Computed values

1. 2H-CuInO2 [P63/mmc], +1% uniaxial strain along [0001]: AM05 elastic strain energy 0.820 meV per atom
2. Al3 Cu4 Ru3 [#6]: r2SCAN a-axis lattice constant 4.898 angstrom, b-axis lattice constant 4.152 angstrom, lattice constant c 6.518 angstrom, density 8.250 g/cc, average nearest-neighbor distance 2.493 angstrom, ∠(a, c) of the conventional cell 104.2 °